Co1 Hf3 Zr1 (Cmmm) | r2SCAN meta-GGA | plasma energy ħω_p: 3.34 eV | rms band velocity at the Fermi level: 2.91 ×10⁵ m/s | resistivity–mean free path product (ρλ): 13.8 ×10⁻¹⁶ Ω m² | minimum unscreened plasma frequency: 2.22 eV | maximum plasma energy ħω_p: 4.54 eV | ρ0λ along the best axis: 7.88 ×10⁻¹⁶ Ω m²
Nb3PoCl7 (P63mc) | r²SCAN+rVV10 | mean Bader atomic volume of niobium: 13.8 Å³ | mean Bader atomic volume of polonium: 38.1 Å³ | mean Bader atomic volume of chlorine: 27.3 Å³